First-principles data

[r2SCAN] Ca-Pt-Ga compound Ca2Pt3Ga in R-3m, #166: ΔH_f = -1.05 eV per atom
[r2SCAN] HoNi2Si2 in I4/mmm: ΔH_f = -0.88 eV per atom
[r2SCAN] platinum gold oxide (Pt7AuO16) in C2/m, #12: ΔH_f = -0.52 eV per atom
[r2SCAN+rVV10] Y2CI2 in R-3m, #166: ΔH_f = -1.21 eV per atom
[BEEF-vdW] Zr-Pd compound Zr7Pd13 in C2/m, #12: ΔH_f = -0.72 eV per atom
[r2SCAN] rubidium beryllium vanadium oxide (RbBeVO4) in F-43m, #216: ΔH_f = -2.68 eV per atom
[r2SCAN] Rh-Ga-Sn compound Rh2GaSn3 in Cmmm, #65: ΔH_f = -0.38 eV per atom
[r2SCAN+rVV10] Cu2SiSe3 in Cc: ΔH_f = -0.33 eV per atom